DFT results

Within r²SCAN+rVV10, Rb2Pb2AsP (P3m1) is found to have a me* in the ab plane of 0.20 mₑ and a conduction-band effective mass along c of 0.49 mₑ.
Tl3CdNi2F9 (P-3m1) was studied in r²SCAN+U, where its me* in the ab plane equals 0.72 mₑ and its conduction-band effective mass along c equals 0.69 mₑ.
CsTl2NbF8 (P2/m) was studied in DFT (r2SCAN), where its electron m* (∥ b) equals 22 mₑ, its electron effective mass at 3° from the a axis equals 24 mₑ and its electron effective mass along a direction 3° from the reciprocal axis c* equals 37 mₑ.
Within r²SCAN+rVV10, Na3Li2Br3Cl2 (I4/mmm) is found to have a me* in the ab plane of 0.39 mₑ and a conduction-band effective mass along c of 0.41 mₑ.
CaVF6 (P-1) was studied in r²SCAN+U, where its electron mass 16° off the [01−1] direction equals 12 mₑ, its effective electron mass at 17° to the a* axis equals 19 mₑ and its electron mass 10° off the [011] direction equals 27 mₑ.
Within r²SCAN+rVV10, C20H36Cl2CuN12O8 (P-1) is found to have an effective electron mass in the a direction of 9.7 mₑ.
Within r²SCAN+U, V3O5F (P-1) is found to have an electron mass 15° off the [110] direction of 1.8 mₑ, an electron mass 25° off the [1−11] direction of 2.8 mₑ and an electron mass 11° off the [10−1] direction of 12 mₑ.
Tl2AgZnF6 (I4/mmm) was studied in DFT (r2SCAN), where its me* in the ab plane equals 1.6 mₑ.
Within r²SCAN+rVV10, Fr2NiVS4 (Fddd) is found to have a conduction-band effective mass along c of 16 mₑ, an effective electron mass in the a direction of 17 mₑ and an electron m* (∥ b) of 25 mₑ.
SrZnSbBr (R-3m) was studied in r²SCAN+rVV10, where its me* in the ab plane equals 0.067 mₑ.
Within DFT (r2SCAN), Cs3BaPb2F9 (P-3m1) is found to have a me* in the ab plane of 1.3 mₑ and a conduction-band effective mass along c of 2.2 mₑ.
Ra2YWO6 (R-3m) was studied in r²SCAN+U, where its me* in the ab plane equals 1.2 mₑ and its conduction-band effective mass along c equals 1.0 mₑ.
Within r²SCAN+rVV10, CsCdPdBr6 (C2) is found to have an electron m* (∥ b) of 3.0 mₑ, an electron mass 2° off the [101] direction of 3.8 mₑ and an electron mass 10° off the [10−1] direction of 20 mₑ.
Sr6CrN5 (P63/mcm) was studied in DFT (r2SCAN), where its me* in the ab plane equals 2.6 mₑ and its conduction-band effective mass along c equals 0.45 mₑ.
AgF2 (Cmce) was studied in DFT (r2SCAN), where its effective electron mass in the a direction equals 0.70 mₑ, its conduction-band effective mass along c equals 7.9 mₑ and its electron m* (∥ b) equals 23 mₑ.
Ti2V2O7 (C2/m) was studied in r²SCAN+U, where its electron effective mass along a direction 13° from the reciprocal axis c* equals 2.9 mₑ and its electron effective mass at 13° from the a axis equals 22 mₑ.
CoSnO3 (R3c) was studied in r²SCAN+U, where its me* in the ab plane equals 0.29 mₑ and its conduction-band effective mass along c equals 0.30 mₑ.
FrEuBi (P4/nmm) was studied in r²SCAN+rVV10, where its me* in the ab plane equals 0.27 mₑ and its conduction-band effective mass along c equals 0.35 mₑ.
Within DFT (r2SCAN), NaPTeO5 (P-1) is found to have an electron mass 17° off the [110] direction of 1.1 mₑ, an electron mass 13° off the [101] direction of 1.5 mₑ and an electron mass 4° off the [011] direction of 2.9 mₑ.
BaCu2P2Se6 (P-1) was studied in r²SCAN+rVV10, where its electron mass 19° off the [111] direction equals 0.24 mₑ, its electron mass 18° off the [11−1] direction equals 0.97 mₑ and its electron mass 12° off the [1−10] direction equals 4.2 mₑ.
RbNaMg2As2 (P4mm) was studied in r²SCAN+rVV10, where its me* in the ab plane equals 0.16 mₑ and its conduction-band effective mass along c equals 0.22 mₑ.
C12H12N4 (C2/c) was studied in r²SCAN+rVV10, where its electron m* (∥ b) equals 1.4 mₑ and its conduction-band effective mass along c equals 2.3 mₑ.
Fe8O9 (P-1) was studied in r²SCAN+U, where its effective electron mass in the a direction equals 13 mₑ.
Within r²SCAN+U, NiAl2O4 (Cm) is found to have an electron m* (∥ b) of 7.1 mₑ.
Within r²SCAN+rVV10, C13H10F2N2O3 (P-1) is found to have an electron mass 31° off the [11−1] direction of 2.9 mₑ, an electron mass 10° off the [011] direction of 6.2 mₑ and an effective electron mass at 9° to the a* axis of 21 mₑ.
Within r²SCAN+U, rhodochrosite (MnCO3) (R-3c) is found to have a me* in the ab plane of 1.2 mₑ and a conduction-band effective mass along c of 3.6 mₑ.
C5H5Br3GaN (P21/c) was studied in r²SCAN+rVV10, where its electron effective mass at 6° from the a axis equals 8.5 mₑ, its electron m* (∥ b) equals 23 mₑ and its electron effective mass along a direction 6° from the reciprocal axis c* equals 29 mₑ.
Ca2PtO4 (Cmmm) was studied in DFT (r2SCAN), where its conduction-band effective mass along c equals 1.0 mₑ, its effective electron mass in the a direction equals 2.0 mₑ and its electron m* (∥ b) equals 3.4 mₑ.
Within r²SCAN+rVV10, C12H12N10NiO4S2 (P-1) is found to have an electron mass 26° off the [110] direction of 3.5 mₑ and an electron effective mass at 14° from the b axis of 14 mₑ.
Within DFT (r2SCAN), SrRhH5 (Pbcm) is found to have a conduction-band effective mass along c of 0.52 mₑ, an electron m* (∥ b) of 1.4 mₑ and an effective electron mass in the a direction of 7.2 mₑ.
Within DFT (r2SCAN), Ag3SF (P21/c) is found to have an electron effective mass along a direction 4° from [001] of 0.46 mₑ, an electron m* (∥ b) of 0.77 mₑ and an effective electron mass at 4° to the a* axis of 1.1 mₑ.
Within DFT (r2SCAN), LiAl(SO4)2 (C2/m) is found to have an electron m* (∥ b) of 0.44 mₑ, an electron mass 16° off the [10−1] direction of 0.64 mₑ and an electron effective mass along a direction 23° from the reciprocal axis c* of 0.79 mₑ.